compound; symmetry; case; method; remark; result
Fe₂Pt₅Ni₃; P4/mmm; Ir_Pt (site 2 of 3), doped with 20% iridium; HSE06 hybrid DFT; -; "DOS near EF (about ±0.4 eV) 0.446 states/eV per atom; spin polarisation in the vicinity of the Fermi level -41.80 %; net spin magnetization integrated over the cell 12.41 μB; largest on-site spin moment 3.538 μB"
SrAgCu₂Sb₂; P-3m1; In_Sb, 1 in every 8 substituted; vdW-DF3-opt1; -; DOS near EF (about ±0.4 eV) 0.360 states/eV per atom
perovskite CaMoO₃; -; Sb_Ca, doped with 25% antimony; r²SCAN+SOC; -; DOS near EF (about ±0.4 eV) 0.476 states/eV per atom
Y₆RhZn₅; Cmmm; -; optPBE-vdW; -; DOS near EF (about ±0.4 eV) 0.705 states/eV per atom
Hf₅ZrB₃N₂; P1; -; r2SCAN meta-GGA; -; "DOS near EF (about ±0.4 eV) 0.330 states/eV per atom; energy of mixing ΔE_mix (reference states: Zr₆B₃N₂ and Hf₆B₃N₂, both in space group C2/m) 0.777 meV per atom"
La2ScRh4Ge3; C222; Ga substituting for Ge (8-fold site), 1 in 9; r2SCAN meta-GGA; -; DOS near EF (about ±0.4 eV) 0.578 states/eV per atom
Ir5AuZn6; Immm; neutral Au-on-Ir antisite (site 3 of 3), 24-atom cell; DFT (PBEsol); -; DOS near EF (about ±0.4 eV) 0.375 states/eV per atom
Pd3Cu3Au2; Cmmm; -; DFT (PBEsol); -; DOS near EF (about ±0.4 eV) 0.553 states/eV per atom
WRh3; P63/mmc; Sr substituting for Rh, 8.33% Sr; HSE06 hybrid DFT; -; DOS near EF (about ±0.4 eV) 0.556 states/eV per atom
Zr₂B; R-3m; C_B, 1 in every 8 substituted; optB88-vdW; -; DOS near EF (about ±0.4 eV) 0.715 states/eV per atom
Ag₂CuAl; P2/m; neutral Cᵢ, calculated in a cell of 32 atoms; DFT (PBEsol); -; DOS near EF (about ±0.4 eV) 0.274 states/eV per atom
alpha-Sr2VO4; I4/mmm; Ni substituting for V, 1 in 5; DFT (PBEsol); -; "DOS near EF (about ±0.4 eV) 0.257 states/eV per atom; spin polarisation in the vicinity of the Fermi level 55.54 %; net spin magnetization integrated over the cell 3.992 μB; largest on-site spin moment 1.523 μB"
Sc₄IrPt₂Zn; R-3m; La_Sc (8-fold site), 1 in every 16 substituted; vdW-DF-C09; -; DOS near EF (about ±0.4 eV) 0.623 states/eV per atom
Ga₆Al₂PNAs₆; Amm2; -; MS0; -; DOS near EF (about ±0.4 eV) 0.034 states/eV per atom
Ta4W3Ir; Pmmm; -; HSE06 hybrid DFT; -; "DOS near EF (about ±0.4 eV) 0.406 states/eV per atom; modulus of rigidity (Hill average) 112.2 GPa; E_Hill 296.1 GPa; Poisson's ratio (Voigt–Reuss–Hill average) 0.320"
YCoGa; P31m; In_Ga, 1 in every 9 substituted; r2SCAN meta-GGA; doubtful: the cells may differ in a second way, such as a distortion that only some of them made, so their differences needn't come from the stated change; DOS near EF (about ±0.4 eV) 0.787 states/eV per atom